rhombohedral MgB9N(0001) on a rhombohedral ZnPdF6(01-12) substrate by r2SCAN+rVV10 with HSE06 band edges => barrier height for holes going from the film to the substrate 2.25 eV, barrier height for electrons going from the substrate to the film 0.703 eV